Sr3Mn2Cu2As4 [P-3m1] by DFT-r2SCAN -> bulk over shear modulus 1.40, longitudinal sound speed 4.71 km/s, transverse sound speed 2.85 km/s, mean sound speed 3.15 km/s, Debye temperature 331 K, minimum lattice thermal conductivity 0.72 W/(m K)
cesium magnesium actinium fluoride CsMgAcF6 [Imma] by r2SCAN shifted to the HSE06 gap -> refractive index at long wavelengths 1.48, electronic permittivity 2.19, refractive index at 589 nm 1.49, birefringence at long wavelengths 0.016, birefringence at 589 nm 0.016, Abbe number 94
platinum(IV) selenide (PtSe2) [Pnma] by DFT-r2SCAN -> mean Bader basin volume (Pt) 18.1 Å³, mean Bader basin volume (Se) 23.4 Å³
yttrium trichloride (YCl3) [C2/m] by r2SCAN+rVV10 -> electrons per atom (filled shells, Y 4d) 1.6, electrons per atom (filled shells, Cl 3p) 5.4, band centre from the valence band top (filled shells, Cl 3p) -1.18 eV